First-principles data

[r2SCAN+D4] SiAsCl (Pnnm): closest approach in energy of the top valence band to the next lower band around the VBM = 0.00 eV, smallest principal effective mass of holes = 0.16 mₑ, effective hole mass mh* along the direction of largest mass = 16.39 mₑ, vertical energy spacing from the valence band edge to the next band below = 0.04 eV, average in-plane mh* = 0.28 mₑ
[GGA-PBEsol] BaIr₂As₂ (I4/mmm): logarithmically averaged phonon energy ħω_log = 10.9 meV, intrinsic London penetration depth = 61 nm, ξ_clean = 172 nm, relative width of the superconducting gap distribution on the Fermi surface = 48 %, twice the first moment of the Eliashberg function α²F(ω) = 130 meV²
[HSE06 with spin-orbit coupling] Rb₂O (rubidium(I) oxide) (P-3m1): ΔEg (smallest vertical gap minus band gap, HSE06 with SOC) = 0.36 eV, HSE06 band gap reduction due to spin-orbit coupling = 0.00 eV
[r²SCAN] LiSi₂P₃ (Imm2): density ρ = 2.28 g cm⁻³